Simulation summary

1. Zn2MgO3 (P63mc, #186), neutral Mg vacancy, periodic cell with 48 atoms: BLYP net magnetic moment of the simulation cell (spin only) 1.957 Bohr magnetons, highest spin magnetic moment among all atomic sites 0.462 Bohr magnetons
2. Cd4HgTe5 (Cm), Sb substituting for Cd (site 4 of 4), 1 in 12: PBEsol (remark: doubtful) net magnetic moment of the simulation cell (spin only) 0.333 Bohr magnetons, highest spin magnetic moment among all atomic sites 0.084 Bohr magnetons
3. ZnCd3Se2Te2 (P3m1, #156), Ga dopant on a Zn site, 1 out of 4: revPBE (remark: doubtful: the moment doesn't fit the electron count, so bands are partly filled on this k-mesh) net magnetic moment of the simulation cell (spin only) 0.561 Bohr magnetons, highest spin magnetic moment among all atomic sites 0.118 Bohr magnetons
4. AlScO3 (R3c, #161), Sn dopant on an Al site, 1 out of 8: PBE net magnetic moment of the simulation cell (spin only) 1 Bohr magnetons, highest spin magnetic moment among all atomic sites 0.607 Bohr magnetons
5. orthorhombic SrH2, neutral interstitial Li atom, periodic cell with 24 atoms: r2SCAN (remark: doubtful: the moment doesn't fit the electron count, so bands are partly filled on this k-mesh) net magnetic moment of the simulation cell (spin only) 0.751 Bohr magnetons, highest spin magnetic moment among all atomic sites 0.042 Bohr magnetons
6. TiZrPb2O6 (Pmm2, #25), N dopant on an O site (next to 2 Zr), 8.33% N doping: r2SCAN net magnetic moment of the simulation cell (spin only) 1 Bohr magnetons, highest spin magnetic moment among all atomic sites 0.506 Bohr magnetons
7. MnCrTl2Cl6 (P4/mmm, #123), O dopant on a Cl site (next to 2 Cr), 16.7% O doping: HSE06 net magnetic moment of the simulation cell (spin only) 8 Bohr magnetons, highest spin magnetic moment among all atomic sites 4.511 Bohr magnetons
8. phoenicochroite (Pb2CrO5), neutral interstitial H atom, periodic cell with 32 atoms: PBEsol (remark: doubtful: it relaxed to a cell whose proportions differ from the given one's by over 8%) net magnetic moment of the simulation cell (spin only) 1 Bohr magnetons, highest spin magnetic moment among all atomic sites 0.579 Bohr magnetons
9. In3GaAlN5 (R3m), neutral In vacancy (site 2 of 3), 30-atom cell: PBE net magnetic moment of the simulation cell (spin only) 2.924 Bohr magnetons, highest spin magnetic moment among all atomic sites 0.471 Bohr magnetons
10. ZnSnAs2 (P3m1), neutral Zn interstitial, 36-atom cell: HSE06@PBE net magnetic moment of the simulation cell (spin only) 1.944 Bohr magnetons, highest spin magnetic moment among all atomic sites 0.073 Bohr magnetons
11. Bi2Sb2Se3Te3, Cl dopant on a Te site (site 2 of 3) in a sheet, 1 out of 6: PBE (remark: doubtful) net magnetic moment of the simulation cell (spin only) 0.332 Bohr magnetons, highest spin magnetic moment among all atomic sites 0.077 Bohr magnetons
12. Ti2SrBaO6 (P4/mmm, #123), neutral Ti vacancy, periodic cell with 30 atoms: PBE net magnetic moment of the simulation cell (spin only) 4 Bohr magnetons, highest spin magnetic moment among all atomic sites 0.538 Bohr magnetons
13. ordered AlP0.2As0.8 (I-4, #82), neutral Al vacancy (next to 4 As), periodic cell with 30 atoms: PBE (remark: doubtful: the moment doesn't fit the electron count, so bands are partly filled on this k-mesh) net magnetic moment of the simulation cell (spin only) 1.31 Bohr magnetons, highest spin magnetic moment among all atomic sites 0.105 Bohr magnetons
14. Li2MgPb (P63/mmc), neutral Li-on-Pb antisite, 24-atom cell: PBE+D3 (remark: doubtful: the moment doesn't fit the electron count, so bands are partly filled on this k-mesh) net magnetic moment of the simulation cell (spin only) 1.491 Bohr magnetons, highest spin magnetic moment among all atomic sites 0.270 Bohr magnetons
15. cubic perovskite MgKF3, Bi dopant on a Mg site, 1 out of 7: r2SCAN net magnetic moment of the simulation cell (spin only) 1 Bohr magnetons, highest spin magnetic moment among all atomic sites 0.528 Bohr magnetons
16. AlN (F-43m), Si substituting for N, 1 in 16: r2SCAN net magnetic moment of the simulation cell (spin only) 1 Bohr magnetons, highest spin magnetic moment among all atomic sites 0.208 Bohr magnetons
17. ordered Ge1.5Si1.5N4 (C2, #5), neutral Ge vacancy (site 2 of 2), periodic cell with 28 atoms: mBJ net magnetic moment of the simulation cell (spin only) 4 Bohr magnetons, highest spin magnetic moment among all atomic sites 0.578 Bohr magnetons
18. PdNa2C2 (P-3m1, #164), B dopant on a C site, (0001) biaxial strain ε_∥ = -1.2% (ordered-cell indexing), 16.7% B: PBEsol (remark: doubtful) net magnetic moment of the simulation cell (spin only) 0.242 Bohr magnetons, highest spin magnetic moment among all atomic sites 0.043 Bohr magnetons
19. ordered W0.5Mo0.5O3 (P4mm, #99), Nb dopant on a W site, 1 out of 4: r2SCAN (remark: doubtful: the cell's symmetry or starting geometry may have kept it from a lower structure) net magnetic moment of the simulation cell (spin only) 0.109 Bohr magnetons, highest spin magnetic moment among all atomic sites 0.010 Bohr magnetons
20. SiO2 (P1, #1), Al dopant on a Si site (site 3 of 4), 1 out of 16: PBEsol net magnetic moment of the simulation cell (spin only) 0.999 Bohr magnetons, highest spin magnetic moment among all atomic sites 0.282 Bohr magnetons
21. TiSrO3 (P4/mmm, #123), N dopant on an O site (site 2 of 2), +1% equibiaxial strain parallel to (001), N doping level 5.56%: AM05 net magnetic moment of the simulation cell (spin only) 1 Bohr magnetons, highest spin magnetic moment among all atomic sites 0.532 Bohr magnetons
22. half-Heusler BiCoZr, Fe dopant on a Co site, 12.5% Fe doping: PBEsol net magnetic moment of the simulation cell (spin only) 0.995 Bohr magnetons, highest spin magnetic moment among all atomic sites 0.846 Bohr magnetons
23. Zn5MgO6 (Cm, #8), Ag dopant on a Zn site (site 5 of 5), 1 out of 15: PBE net magnetic moment of the simulation cell (spin only) 1 Bohr magnetons, highest spin magnetic moment among all atomic sites 0.249 Bohr magnetons
24. SnC (P63mc), neutral Sn vacancy (site 4 of 4), 48-atom cell: r²SCAN+D3(BJ)-ATM (remark: doubtful) net magnetic moment of the simulation cell (spin only) 4 Bohr magnetons